{"formula": "Ru (0001), bare", "case": "reaction HfCp(NMe2)3 → Hf(C5H5)(NMe2)2* + NMe2* (HfCp(NMe2)3 = (cyclopentadienyl)tris(dimethylamido)hafnium) at a full inhibitor layer of trimethylamine (bound by NMe3 → C3H8N* + ½ H2; 3.2 per nm²), less one molecule per cell,, in-plane cell area 1.57 nm²", "xc": "rev-vdW-DF2//r2SCAN+rVV10", "remark": "not checked against measurements; the inhibitors move aside, over an unknown barrier", "reaction energy to the adsorbed products, relative to the separated reactants [eV]": 1.34}
{"formula": "alpha-quartz silicon(IV) oxide", "case": "substitutional B impurity at the Si site complexed with a substitutional S impurity at the O site (B_{Si}–S_{O}), charge -1, atom: S with 1 B at 2.02 Å and 1 Si at 2.04 Å, part of the defect", "xc": "HSE06 ΔSCF on r2SCAN geometries", "remark": "such values missed their lab check, which had only other elements", "S 2p binding energy minus that of sulfur substituting for oxygen in charge state 0 [eV]": -2.11}
{"formula": "ZrCl4 adsorbed on the fluorinated m-HfO2(-111) surface with a surface F density of 18.3 nm⁻²", "case": "molecular adsorption, coverage 0.76 nm⁻²", "xc": "ωB97M-V//r2SCAN+rVV10", "remark": "not checked against measurements; partly dissociated, with a bond stretched by over 18%; the surface is metastable, as it has a lower form", "adsorption energy, negative when adsorption is favourable [eV]": -1.06}
{"formula": "a-InGaZnO4 at a low density of 5.24 g/cm³", "case": "O atom (bonded to 1 In, 1 Ga and 1 Zn at 1.83 to 2.05 Å) (the lower in coupling of 2 such), quenched sample no. 7, free of defects", "xc": "HSE06 on r2SCAN geometries", "remark": "such values missed their lab check; a learned potential made the glass", "¹⁷O QCC (C_Q) [MHz]": -5.62}
{"formula": "BeTe", "sg": "F-43m", "case": "coherent twin boundary on (111), a rotation twin", "xc": "HSE06 on r2SCAN geometries", "change in electron potential energy across the fault in the direction of the cation face [eV]": -0.020}
{"formula": "D022 Ni3Ta", "sg": "I4/mmm, No. 139", "xc": "RPBE", "remark": "not checked against measurements", "specific Sharvin conductance, (001) plane [×10¹⁵ S/m²]": 0.489, "specific Sharvin conductance, (100) plane [×10¹⁵ S/m²]": 0.539, "specific Sharvin conductance, (110) plane [×10¹⁵ S/m²]": 0.587, "specific Sharvin conductance, (101) plane [×10¹⁵ S/m²]": 0.529, "specific Sharvin conductance, (111) plane [×10¹⁵ S/m²]": 0.575, "average Sharvin conductance per unit area over all plane orientations [×10¹⁵ S/m²]": 0.541}
{"formula": "amorphous Al2O3 with 7.2 OH per nm²", "case": "reaction C3H9OSi* + H* → C3H10OSi at a full inhibitor layer of (diethylamino)trimethylsilane (bound by SiMe3(NEt2) + H* → SiC3H9* + C4H11N; 2.7 per nm²), 1.11 nm² cell", "xc": "transition-state theory on ωB97M-V//r2SCAN+rVV10", "remark": "r2SCAN+rVV10 missed its lab check on layers' densities and losses; one patch of a glass that a learned potential made; the slab has a lower form", "base-10 logarithm of the per-site net rate in s⁻¹ at 150 °C, assuming no competing reactions": 2.4, "base-10 logarithm of the per-site net rate in s⁻¹ at 250 °C, assuming no competing reactions": 5.5, "base-10 logarithm of the per-site net rate in s⁻¹ at 350 °C, assuming no competing reactions": 7.6, "base-10 logarithm of the per-site net rate in s⁻¹ at 450 °C, assuming no competing reactions": 9.1}
{"formula": "diamond cubic Si", "sg": "Fd-3m", "case": "Au on Si's site next to interstitial C, charge -2, Cs symmetry", "xc": "RPBE at r2SCAN's lattice", "mean C–Si distance over 3 neighbors of the defect C atom in a 64-site cell with one k-point [angstrom]": 1.833}
{"formula": "Si-terminated hexagonal MoSi2(10-11) with adsorbed SiF3", "xc": "rev-vdW-DF2", "remark": "this method missed its lab check", "E_f [HF(g)/SiH4(g)/H2(g) reference] [eV]": -4.43}
{"formula": "bare TiN(100)", "case": "reaction RuCp2 → C10H9Ru* + H* (by C-H scission, on the surface's metal atoms; RuCp2 = bis(cyclopentadienyl)ruthenium) at a full inhibitor layer of aniline (bound by aniline → C6H6N* + ½ H2; 4.5 per nm²), less one molecule per cell,, 1.78 nm² cell, gas at 10 Pa", "xc": "transition-state theory on optB88-vdW//r2SCAN+rVV10", "remark": "not checked against measurements; an unconfirmed saddle; other bonds change too; with estimated vibrations", "log10 of the backward rate constant (s⁻¹) at 250 °C": 10.7}
{"formula": "pre-reaction complex of the gas-phase protolysis Zn(C2H5)2 + HN(CH3)2 → Zn(N(CH3)2)(C2H5) + C2H6", "case": "total electron spin 0", "xc": "ωB97X-D3(BJ)", "Zn–C separation for the bond that undergoes scission in the reaction [angstrom]": 1.99, "Mayer bond order of the Zn–C bond broken in the reaction": 0.95, "H–N separation for the bond that undergoes scission in the reaction [angstrom]": 1.01, "Mayer bond order of the H–N bond broken in the reaction": 0.96, "r_Zn–N (bond formed during the reaction) [angstrom]": 2.28, "Zn-N MBO (bond formed on reaction)": 0.21}
{"formula": "the gas-phase reaction AlBr3(PH3) → AlBr3 + PH3", "xc": "CCSD(T)//PBE0-D3(BJ)", "bond dissociation enthalpy at 298 K [kJ/mol]": 74.0}
{"formula": "amorphous hydrogenated silicon with 10 at.% hydrogen content (simulated as H12Si108)", "case": "reaction Si-H + H2 → Si-H + H2 of one molecule with one Si-H bond, cleaving one typical 1.5 Å bond, attacked Si center with r_Si–H = 1.50 Å and r_Si–Si = 2.33/2.35/2.48 Å, leaving H coordinated by 1 Si", "xc": "transition-state theory on r2SCAN+rVV10", "remark": "not checked against measurements; a learned potential made the glass; other bonds change too; some cells of the glass have a lower form; no tunnelling or back reaction", "log10 of the number of reactions per bond per second at 400 °C when equilibrated with the gas at 1 bar": -10.9, "log10 of the number of reactions per bond per second at 900 °C when equilibrated with the gas at 1 bar": -3.2}
{"formula": "bare (110)-oriented molybdenum surface", "case": "Cl atom (in Cl3Hf; bonded to Hf, and to Mo of the surface; one of 2 alike) of the adsorbed product of the step HfCl4 → HfCl3* + Cl*, areal coverage of 0.89 per square nanometer", "xc": "PBEsol ΔSCF on r2SCAN+rVV10 geometries", "remark": "its lab check passed, but had no case like this; the product may have lower forms", "Cl 2p3/2 XPS peak position on a Fermi-referenced binding-energy scale calibrated with one measured line [eV]": 199.23}
{"formula": "β-phase Si3N4(0001) with surface group densities of 6.0 nm⁻² (NH2) and 6.0 nm⁻² (NH)", "case": "reaction N-H* + SiHCl3 → N-SiHCl2* + HCl (first ligand exchange), in-plane supercell area 1.50 nm²", "xc": "HSE06-D3(BJ)//r2SCAN+rVV10", "remark": "not checked against measurements", "net reaction energy including product desorption, from separated reactants to separated products [eV]": -0.32, "E(adsorbed products) − E(separated reactants), before desorption [eV]": -0.96, "product desorption energy [eV]": 0.63}